DFT results

| formula | system | method | remark | root-mean-square width of the entire electron spin resonance spectrum arising from indium, gallium and hydrogen hyperfine interactions [mT] | root-mean-square width of the entire electron spin resonance spectrum arising from indium, gallium and hydrogen hyperfine interactions (neglecting the nucleus that broadens it most) [mT] | effective fraction of the ~170-atom cell over which the spin is delocalised (participation ratio) |
|---|---|---|---|---|---|---|
| amorphous InGaZnO₄ | O vacancy (charge +1; the missing O was bonded to 1 In and 3 Ga; nearest metals Ga at 2.0 Å, Ga at 2.3 Å, Ga at 2.4 Å, In at 2.5 Å and Ga at 3.7 Å) | LAK on r2SCAN geometries | not checked against measurements; a learned potential made the glass; it may ionize in a larger cell; this form is never the stable one in HSE06 | 103.6 | 31.7 | 0.036 |